| crystal | space group | system | theory | computed band gap [eV] |
|---|---|---|---|---|
| ordered Ge0.5Si0.5SSe | P1 | P1 ordering, 58% unlike pairs | PBE | 1.60 |